[HSE06 ΔSCF on r2SCAN geometries] reduced-density amorphous InGaZnO4 (ρ = 4.75 g cm⁻³), Zn atom (with a share of the trapped electrons; neighbours O at 1.92, 2.09 and 2.09 Å; nearest metal Zn at 2.32 Å; 2.51 Å from the defect) at interstitial H (charge -1; as a hydroxyl; nearest metals Zn at 2.4 Å, Zn at 2.4 Å, Zn at 2.5 Å, Zn at 2.5 Å and Ga at 2.6 Å) (remark: not checked against measurements; a learned potential made the glass; it may ionize in a larger cell; metals trap two of the electrons, and in HSE06 such forms are almost never as stable as charge +1; without the cell's charged background, about 0.2 eV higher per unit of positive charge): zinc 2p core-level binding energy minus its mean value in the film without defects = -0.57 eV